PBE linear response, Monte Carlo run on MnNiAs2 (space group P-3m1), transition: Néel finished: Néel temperature by linear response = 509 K